Computed values

When a neutral S vacancy (site 6 of 7) in TaW3S7Se (space group Pm) (24-atom cell) is calculated with HSE06+D3(BJ), the DOS near E_F (about ±0.4 eV) is 0.208 states/eV per atom.
We ran DFT-LDA on a (110)-oriented surface of Co1 H6 La1 Sr1 (space group F-43m) (10.3 Å thick layer) and found that its computed E_gap is 0.00 eV.
We ran optB86b-vdW on a neutral Se vacancy in Ge4SSeTe2 (space group R3m) (32-atom cell, from the pure elements) (remark: doubtful: it includes the strain energy of another functional's geometry) and found that its formation enthalpy is 1.97 eV.
We ran r²SCAN on a (100)-oriented surface of Mn1 Pd6 V2 (space group C2/m) (8.1 Å thick layer) and found that its mean NN distance is 2.591 Å, its height difference between the highest and lowest nuclei in the film is 6.839 Å and its minimum atomic pair distance r_min is 2.540 Å.
When a neutral missing N atom (VN) (site 3 of 3) in As1 In6 N5 (space group Cm) (36-atom supercell, referenced to the pure elements) is calculated with GGA-PBEsol, the formation enthalpy is 0.78 eV.
When a (100)-oriented surface of Mo1 Sn5 (space group I4/mcm) (10.7 Å thick layer) is calculated with HSE, the DOS near E_F (about ±0.2 eV) is 0.421 states/eV per atom.
We ran HSE on Li3NdBi2 (space group P-3m1) and found that its computed E_gap is 0.00 eV.
When Cu incorporated on the Cd sublattice (CuCd) (site 3 of 5) in Cd5 Mg1 S4 Te2 (space group Cm) (on 1 of 15 sublattice sites) is calculated with GGA-PBEsol (remark: doubtful), the substitutional energy is 1.07 eV.
When a (11-20) film of Cs3Rb3Bi2 (about 10 Å thick) is calculated with vdW-DF3-opt2 (remark: doubtful), the E_vac − E_F is 2.67 eV.
We ran GGA-PBEsol on a neutral Fe vacancy (next to 6 Co and 6 Ni) in Fe3Co4Ni5 (space group P-4m2) (48-atom cell) and found that its mean outward relaxation of the nearest neighbours around the defect is -0.037 Å and its maximum change in position of a host atom is 0.056 Å.
When Ag incorporated on the Ca sublattice (AgCa) in Au1 Ca1 Sc1 Se3 (space group P21/m) (on 1 of 4 sublattice sites) is calculated with OFR2 (remark: doubtful: it includes the strain energy of another functional's geometry), the substitutional energy is 4.10 eV.
We ran HSE on Bi1 Cs1 K1 La1 Se4 (space group P2/m) (remark: doubtful) and found that its electron effective mass is 0.31 m_0.
When a (100) film of Ta4WC5 (about 14 Å thick ({211} on the underlying cubic axes), with Nb for the outermost Ta) is calculated with r²SCAN, the E_vac − E_F is 3.98 eV.
When Ag substituting for Ni in Ti2Ni (space group Fd-3m) (1 in 8) is calculated with r²SCAN, the DOS near E_F (about ±0.4 eV) is 1.201 states/eV per atom.
We ran HLE16 on a (001)-oriented surface of Fe1 Li1 O6 Si2 (space group C2/c) (9.9 Å thick layer) (remark: not the ground state) and found that its E_vac − E_F is 7.75 eV.
When Cr incorporated on the Cu sublattice (CrCu) in Cu2 S4 Sn1 Zn1 (space group I-42m) (on 1 of 8 sublattice sites) is calculated with PBEsol+DMFT, the largest screened d-shell local moment in the paramagnetic phase is 4.656 μB and the instantaneous d-shell moment (maximum over sites) is 4.694 μB.